Q: What does DFT-PBEsol give for the (11-20) surface of EuGe2-type calcium disilicide (15.5 Å film)?
A: The electronic DOS in a window of about ±0.2 eV centered on the Fermi energy is 0.261 states/eV per atom.

Q: What does DFT-PBE give for the (11-20) surface of yttrium hypocarbide electride (R-3m) (5.4 Å film)?
A: The electronic DOS in a window of about ±0.2 eV centered on the Fermi energy is 1.125 states/eV per atom.

Task: estimate the DFT-PBEsol result for the (010) surface of W3Mo2 (Fmmm) (6.7 Å film).
Answer: electronic DOS in a window of about ±0.2 eV centered on the Fermi energy 0.976 states/eV per atom

Task: estimate the r2SCAN+rVV10 result for the (11-20) surface of MgZr (R-3m) (10.6 Å film).
Answer: electronic DOS in a window of about ±0.2 eV centered on the Fermi energy 0.890 states/eV per atom